formula	system	theory	remark	result
monoclinic (P21/c) Hf0.5Zr0.5O2	clamped to the polar phase's (011) plane at -3% biaxial strain, in its own lowest orientation, one quasi-random Hf16Zr16O64 cell	r²SCAN	not checked against measurements	mean strain-clamped static permittivity, electronic plus ionic 20.0; static permittivity normal to the film (at fixed strain, with its long axis at about 45° to the film's normal, its twofold axis in the film's plane and the normal within its acute angle) 18.2; ε∞ (mean) 4.69; smallest principal component of the clamped static dielectric tensor 16.1; intermediate principal low-frequency dielectric constant at constant strain, ionic plus electronic 20.1; maximum principal static dielectric constant, strain-clamped 24.0
P42/nmc-phase ZrO2 whose cation sites are 6.25% Sr and whose O sites are 3.12% vacant, the vacancies compensating the dopant	coherent with the (001) plane of the polar phase at 0% biaxial strain, in its own most stable orientation, one SQS supercell (Zr30Sr2O62)	r2SCAN+rVV10	this method missed its lab check; the tetragonal cell is distorted, and is tetragonal only on average	mean strain-clamped static permittivity, electronic plus ionic 36.9; clamped out-of-plane static dielectric constant with the c axis lying in the film plane 44.3; smallest principal component of the clamped static dielectric tensor 23.6; intermediate principal low-frequency dielectric constant at constant strain, ionic plus electronic 35.0; maximum principal static dielectric constant, strain-clamped 52.2
BaZrO3 with the perovskite structure	epitaxial (001) film at -3% misfit strain, I4/mcm symmetry, apc ≤ bpc, single-domain state at 0 K, strain held fixed	GGA-PBEsol	not checked against measurements	mean zero-frequency dielectric permittivity ε(0) 47.0; static k value in the film thickness direction 79.7; εa(0) 30.6; static dielectric constant along b 30.6; c-axis static κ 79.7
polar orthorhombic HfO2 (space group 29) with a cation-site Ce fraction of 12.5%	(001) film, 0% biaxial strain, one Hf28Ce4O64 SQS	DFT-LDA	not checked against measurements	mean strain-clamped static permittivity, electronic plus ionic 23.8; κ along the surface normal of the film (static, fixed strain) 24.7; ε∞ (mean) 5.52; εa at fixed strain (static, long axis) 21.1; static relative permittivity εr along the b axis at constant strain 25.6; εcc(0) at fixed strain, c being the polar axis 24.7
(Y, Nb)-codoped t-HfO2 (P42/nmc) with dopants on 3.12% and 3.12% of cation sites, respectively	σ = 0, single SQS configuration, Hf30YNbO64	r2SCAN+rVV10	this method missed its lab check; functionals disagree widely	mean strain-clamped static permittivity, electronic plus ionic 72.0; smallest principal component of the clamped static dielectric tensor 17.7; intermediate principal low-frequency dielectric constant at constant strain, ionic plus electronic 93.6; maximum principal static dielectric constant, strain-clamped 104.7
polar orthorhombic (Pca21) Hf0.5Zr0.5O2 with Ge on 9.38% of the cation sites	stress-free, one quasi-random Zr15Hf14Ge3O64 cell	DFT-LDA	-	mean strain-clamped static permittivity, electronic plus ionic 25.0; εa at fixed strain (static, long axis) 19.6; static relative permittivity εr along the b axis at constant strain 27.2; εcc(0) at fixed strain, c being the polar axis 28.3
monoclinic (P21/c) Hf0.25Zr0.75O2 with Ba on 6.25% of the cation sites and compensating vacancies on 3.12% of the O sites	stress-free, one quasi-random Zr23Hf7Ba2O62 cell	r2SCAN+rVV10	-	mean strain-clamped static permittivity, electronic plus ionic 19.7; smallest principal component of the clamped static dielectric tensor 16.3; intermediate principal low-frequency dielectric constant at constant strain, ionic plus electronic 21.2; maximum principal static dielectric constant, strain-clamped 21.5
P42/nmc-phase ZrO2 whose cation sites are 6.25% In and whose O sites are 1.56% vacant, the vacancies compensating the dopant	coherent with the (001) plane of the polar phase at -2% biaxial strain, in its own most stable orientation, one SQS supercell (Zr30In2O63)	GGA-PBEsol	the same calculation in r2SCAN+rVV10 missed its lab check	mean strain-clamped static permittivity, electronic plus ionic 40.5; clamped out-of-plane static dielectric constant with the c axis lying in the film plane 54.4; smallest principal component of the clamped static dielectric tensor 20.7; intermediate principal low-frequency dielectric constant at constant strain, ionic plus electronic 46.0; maximum principal static dielectric constant, strain-clamped 54.9
P21/c ZrO2 with 3.12% of the cations replaced by Zn, charge-balanced by O vacancies at 1.56% site concentration	coherent with the (111) plane of the polar phase at +2% biaxial strain, in its own most stable orientation, one SQS supercell (Zr31ZnO63)	GGA-PBEsol	not checked against measurements	mean strain-clamped static permittivity, electronic plus ionic 22.1; static εzz at fixed strain, z along the film normal, the long axis at about 55° and the twofold axis at about 55° to z, and z within the obtuse angle 23.2; ε∞ (mean) 5.43; smallest principal component of the clamped static dielectric tensor 18.9; intermediate principal low-frequency dielectric constant at constant strain, ionic plus electronic 23.3; maximum principal static dielectric constant, strain-clamped 24.3
P21/c Hf0.5Zr0.5O2 with 3.12% of the cations replaced by Be, charge-balanced by O vacancies at 1.56% site concentration	coherent with the (111) plane of the polar phase at 0% biaxial strain, in its own most stable orientation, one SQS supercell (Zr16Hf15BeO63)	r²SCAN	not checked against measurements; the monoclinic phase is strongly distorted	mean strain-clamped static permittivity, electronic plus ionic 26.5; low-frequency clamped dielectric constant normal to the film, long axis at about 55° and twofold axis at about 55° to the normal, normal within its acute angle 22.6; ε∞ (mean) 4.62; smallest principal component of the clamped static dielectric tensor 16.8; intermediate principal low-frequency dielectric constant at constant strain, ionic plus electronic 24.3; maximum principal static dielectric constant, strain-clamped 38.6
monoclinic (P21/c) HfO2 with N on 3.12% of the anion sites and F on 3.12% of the anion sites	supercell of Hf32O60N2F2, σij = 0 for all components	DFT-LDA	-	mean strain-clamped static permittivity, electronic plus ionic 17.3; smallest principal component of the clamped static dielectric tensor 14.5; intermediate principal low-frequency dielectric constant at constant strain, ionic plus electronic 18.1; maximum principal static dielectric constant, strain-clamped 19.2
P21/c HfO2 with 12.5% of the cations replaced by La, charge-balanced by O vacancies at 3.12% site concentration	σ = 0, single SQS configuration, Hf28La4O62	r2SCAN+rVV10	-	mean strain-clamped static permittivity, electronic plus ionic 18.5; smallest principal component of the clamped static dielectric tensor 16.0; intermediate principal low-frequency dielectric constant at constant strain, ionic plus electronic 19.0; maximum principal static dielectric constant, strain-clamped 20.5
polar orthorhombic (Pca21) HfO2 with Ta on 3.12% of the cation sites and N on 1.56% of the anion sites	stress-free, one quasi-random Hf31TaO63N cell	r2SCAN+rVV10	-	mean strain-clamped static permittivity, electronic plus ionic 21.4; εa at fixed strain (static, long axis) 19.0; static relative permittivity εr along the b axis at constant strain 23.2; εcc(0) at fixed strain, c being the polar axis 22.0
perovskite-type BaTiO3 in which hafnium replaces 1 of the titanium atoms in 8 formula units	R3m symmetry, cell clamped at its zero-stress size and shape, pseudocubic a ≤ b ≤ c, single domain, T = 0 K	r2SCAN+rVV10 with PBEsol's Born charges and ε∞	this method missed its lab check; the cell is polar, so this may be a frozen ferroelectric's response	mean zero-frequency dielectric permittivity ε(0) 40.6; εa(0) 40.6; static dielectric constant along b 40.6; c-axis static κ 40.6
aluminum- and gallium-doped Pca2_1 ZrO2 with the two dopants on 3.12% and 3.12% of the cation sites respectively and 1.56% of the O sites vacant for charge compensation	σ = 0, single SQS configuration, Zr30AlGaO63	r2SCAN+rVV10	-	mean strain-clamped static permittivity, electronic plus ionic 28.6; εa at fixed strain (static, long axis) 21.2; static relative permittivity εr along the b axis at constant strain 28.0; εcc(0) at fixed strain, c being the polar axis 36.7
polar orthorhombic HfO2 (space group 29) with a cation-site Ti fraction of 9.38%	σ = 0, single SQS configuration, Hf29Ti3O64	GGA-PBEsol	-	mean strain-clamped static permittivity, electronic plus ionic 26.2; εa at fixed strain (static, long axis) 22.5; static relative permittivity εr along the b axis at constant strain 28.7; εcc(0) at fixed strain, c being the polar axis 27.4
polar Pca2₁ HfO2 containing Sc on 6.25% of cation sites together with compensating O-site vacancies on 1.56% of O sites	(111) film, -2% biaxial strain, one Hf30Sc2O63 SQS	DFT-LDA	not checked against measurements	mean strain-clamped static permittivity, electronic plus ionic 20.1; κ along the surface normal of the film (static, fixed strain) 20.9; ε∞ (mean) 5.14; εa at fixed strain (static, long axis) 17.9; static relative permittivity εr along the b axis at constant strain 21.4; εcc(0) at fixed strain, c being the polar axis 20.8
P42/nmc-phase HfO2 whose cation sites are 6.25% Sr and whose O sites are 3.12% vacant, the vacancies compensating the dopant	coherent with the (111) plane of the polar phase at -2% biaxial strain, in its own most stable orientation, one SQS supercell (Hf30Sr2O62)	DFT-LDA	the same calculation in r2SCAN+rVV10 missed its lab check; the tetragonal cell is distorted, and is tetragonal only on average	mean strain-clamped static permittivity, electronic plus ionic 26.6; static κ normal to the film at fixed strain, fourfold axis about 55° off the film normal 28.3; smallest principal component of the clamped static dielectric tensor 23.7; intermediate principal low-frequency dielectric constant at constant strain, ionic plus electronic 27.1; maximum principal static dielectric constant, strain-clamped 28.8
monoclinic (P21/c) Hf0.5Zr0.5O2 with La on 3.12% and Al on 3.12% of cation sites and compensating vacancies on 1.56% of O sites	σ = 0, single SQS configuration, Hf15Zr15LaAlO63	HSE	-	mean strain-clamped static permittivity, electronic plus ionic 19.0; smallest principal component of the clamped static dielectric tensor 16.4; intermediate principal low-frequency dielectric constant at constant strain, ionic plus electronic 19.9; maximum principal static dielectric constant, strain-clamped 20.7
polar orthorhombic (Pca21) Hf0.5Zr0.5O2 with Ba on 6.25% of the cation sites and Ta on 12.5% of the cation sites	stress-free, one quasi-random Hf13Zr13Ta4Ba2O64 cell	GGA-PBEsol	-	mean strain-clamped static permittivity, electronic plus ionic 26.9; εa at fixed strain (static, long axis) 23.9; static relative permittivity εr along the b axis at constant strain 29.9; εcc(0) at fixed strain, c being the polar axis 26.8
monoclinic P21/c Hf0.5Zr0.5O2 co-doped with Ge (3.12%) and Ti (3.12%) on the cation sublattice	σ = 0, single SQS configuration, Hf15Zr15GeTiO64	r²SCAN	-	mean strain-clamped static permittivity, electronic plus ionic 19.8; smallest principal component of the clamped static dielectric tensor 16.3; intermediate principal low-frequency dielectric constant at constant strain, ionic plus electronic 20.1; maximum principal static dielectric constant, strain-clamped 22.9
P42/nmc-phase HfO2 whose cation sites are 3.12% Ca and whose O sites are 1.56% vacant, the vacancies compensating the dopant	coherent with the (111) plane of the polar phase at +1% biaxial strain, in its own most stable orientation, one SQS supercell (Hf31CaO63)	r2SCAN+rVV10	this method missed its lab check; the tetragonal cell is distorted, and is tetragonal only on average	mean strain-clamped static permittivity, electronic plus ionic 27.0; static κ normal to the film at fixed strain, fourfold axis about 55° off the film normal 25.6; smallest principal component of the clamped static dielectric tensor 20.1; intermediate principal low-frequency dielectric constant at constant strain, ionic plus electronic 28.8; maximum principal static dielectric constant, strain-clamped 32.1
TiO2:Sc (rutile, 2 Sc_Ti + 1 V_O in 8 f.u.)	most stable of the configurations considered, (110) layer coherent with MoO2, sp. gr. Cm, a ≤ b (ideal rutile axes), single domain at 0 K, cell shape and volume fixed	r2SCAN+rVV10 with PBEsol's Born charges and ε∞	this method missed its lab check; for one orientation of the dopants; undoped rutile TiO2 comes out much too soft	mean zero-frequency dielectric permittivity ε(0) 28.3; static k value in the film thickness direction 10.4; εa(0) 30.9; static dielectric constant along b 29.9; c-axis static κ 24.1
polar orthorhombic Hf0.5Zr0.5O2 (space group 29) with a cation-site Sn fraction of 18.8%	σ = 0, single SQS configuration, Hf13Zr13Sn6O64	r²SCAN	-	mean strain-clamped static permittivity, electronic plus ionic 23.7; εa at fixed strain (static, long axis) 18.7; static relative permittivity εr along the b axis at constant strain 24.8; εcc(0) at fixed strain, c being the polar axis 27.5
polar orthorhombic ZrO2 (space group 29) with a cation-site Ti fraction of 12.5%	(001) film, +2% biaxial strain, one Zr28Ti4O64 SQS	GGA-PBEsol	not checked against measurements	mean strain-clamped static permittivity, electronic plus ionic 42.7; κ along the surface normal of the film (static, fixed strain) 51.8; ε∞ (mean) 5.69; εa at fixed strain (static, long axis) 26.1; static relative permittivity εr along the b axis at constant strain 50.3; εcc(0) at fixed strain, c being the polar axis 51.8
Ge-doped monoclinic ZrO2 (P21/c) with 6.25% of cation sites doped and uncompensated O vacancies on 3.12% of O sites	σ = 0, single SQS configuration, Zr30Ge2O62	r²SCAN	not checked against measurements	mean strain-clamped static permittivity, electronic plus ionic 20.4; ε∞ (mean) 4.94; smallest principal component of the clamped static dielectric tensor 17.5; intermediate principal low-frequency dielectric constant at constant strain, ionic plus electronic 21.1; maximum principal static dielectric constant, strain-clamped 22.4
TiO2 (rutile)	(001) film clamped to the lattice of MoO2, space group I-4, the ideal rutile cell's axes a ≤ b, single domain at 0 K and fixed strain	GGA-PBEsol	the same calculation in r2SCAN+rVV10 missed its lab check; undoped rutile TiO2 comes out much too soft	mean zero-frequency dielectric permittivity ε(0) 61.0; static k value in the film thickness direction 92.0; εa(0) 45.5; static dielectric constant along b 45.5; c-axis static κ 92.0
polar orthorhombic (Pca21) HfO2 with La on 6.25% of the cation sites and compensating vacancies on 1.56% of the O sites	(001) film at +2% biaxial strain, one quasi-random Hf30La2O63 cell	DFT-LDA	not checked against measurements	mean strain-clamped static permittivity, electronic plus ionic 24.1; κ along the surface normal of the film (static, fixed strain) 24.1; ε∞ (mean) 5.12; εa at fixed strain (static, long axis) 21.4; static relative permittivity εr along the b axis at constant strain 26.8; εcc(0) at fixed strain, c being the polar axis 24.1
Ge-doped polar orthorhombic (Pca2_1) ZrO2 with Ge on 3.12% of the cation sites and uncompensated vacancies on 1.56% of the O sites	σ = 0, single SQS configuration, Zr31GeO63	DFT-LDA	not checked against measurements	mean strain-clamped static permittivity, electronic plus ionic 26.3; ε∞ (mean) 5.56; εa at fixed strain (static, long axis) 25.0; static relative permittivity εr along the b axis at constant strain 26.8; εcc(0) at fixed strain, c being the polar axis 27.1
(Ge, Ti)-codoped t-ZrO2 (P42/nmc) with dopants on 3.12% and 3.12% of cation sites, respectively	σ = 0, single SQS configuration, Zr30GeTiO64	r2SCAN+rVV10	this method missed its lab check; the cell is held, and may deform if free	mean strain-clamped static permittivity, electronic plus ionic 45.5; smallest principal component of the clamped static dielectric tensor 19.1; intermediate principal low-frequency dielectric constant at constant strain, ionic plus electronic 57.1; maximum principal static dielectric constant, strain-clamped 60.4
O-deficient t-HfO2 (P42/nmc) with 3.12% of O sites vacant and uncompensated	in-plane lattice fixed to that of the (111)-oriented polar phase under 0% biaxial strain, own lowest-energy orientation, Hf32O62 supercell	DFT-LDA	the same calculation in r2SCAN+rVV10 missed its lab check; functionals disagree widely	mean strain-clamped static permittivity, electronic plus ionic 59.3; static κ normal to the film at fixed strain, fourfold axis about 55° off the film normal 70.2; smallest principal component of the clamped static dielectric tensor 18.7; intermediate principal low-frequency dielectric constant at constant strain, ionic plus electronic 60.1; maximum principal static dielectric constant, strain-clamped 99.1
Ge:ZrO2 (monoclinic P21/c, 12.5% cation substitution, adjacent cation planes ⊥ polar-phase a axis filled in sequence)	supercell of Zr28Ge4O64, σij = 0 for all components	GGA-PBEsol	-	mean strain-clamped static permittivity, electronic plus ionic 20.9; smallest principal component of the clamped static dielectric tensor 17.2; intermediate principal low-frequency dielectric constant at constant strain, ionic plus electronic 21.6; maximum principal static dielectric constant, strain-clamped 23.8